compound	symmetry	case	method	remark	result
NiWTi₂	Fm3̄m	-	SOGGA	-	density of states N(E) averaged over approximately EF ± 0.4 eV 0.722 states/eV per atom
Zr₃S₃Se₂Te	P3m1	-	r²SCAN+SOC	-	density of states N(E) averaged over approximately EF ± 0.4 eV 0.236 states/eV per atom
HfZr2N	Immm	-	SG4	-	density of states N(E) averaged over approximately EF ± 0.4 eV 0.590 states/eV per atom
2H-NbS₂	P6₃/mmc	-	GFN1-xTB (tight binding)	doubtful: it relaxed to a cell whose proportions differ from the given one's by over 8%	density of states N(E) averaged over approximately EF ± 0.4 eV 1.018 states/eV per atom
AlZn	P4/mmm	-	GGA-PBEsol	-	density of states N(E) averaged over approximately EF ± 0.4 eV 0.323 states/eV per atom
ScTi2VO6	R3	-	LDA	-	density of states N(E) averaged over approximately EF ± 0.4 eV 0.459 states/eV per atom; spin polarisation near the Fermi level -16.01 %; maximum spin magnetic moment on a single atom 2.223 μ_B
W₃NbTa₂C₆	Cm	neutral missing W atom (v(W)) (site 3 of 3), supercell of 24 atoms	AM05	-	density of states N(E) averaged over approximately EF ± 0.4 eV 0.469 states/eV per atom
Pd8Au2Te	C2/m	-	GGA-PBEsol	-	density of states N(E) averaged over approximately EF ± 0.4 eV 0.911 states/eV per atom; isotropic shear modulus μ (Hill approximation) 38.87 GPa; Young's modulus (Voigt–Reuss–Hill average) 109.0 GPa; Poisson's ratio νH in the Hill approximation 0.402; isotropic aggregate VP 4.210 km/s; transverse wave speed cT in a polycrystalline solid 1.704 km/s